unmodified NiAl (110) surface, ordered monolayer of the phosphonic acid C11H26NO3P (R-PO(OH)2 → RPO3H* + ½ H2, R = 11-aminoundecyl), 4.33 molecules/nm², 1 per cell by rev-vdW-DF2 (remark: this kind of calculation missed its lab check) → monolayer thickness (from the uncoated surface's top atom to the molecules', not counting H) 15.2 Å
cobalt disilicide (CoSi₂) (Fm3̄m), vacancy-mediated Fe diffusion, on the Co sublattice, in a pair with one Co vacancy by r²SCAN → Bader charge of Fe (at the transition state) -0.81 e, magnetic moment of Fe (at the transition state) 0 μB, relaxation volume (at the transition state) 3.3 Å³, shortest Fe-Si distance (at the transition state) 2.24 Å, shortest Fe-Co distance (at the transition state) 2.76 Å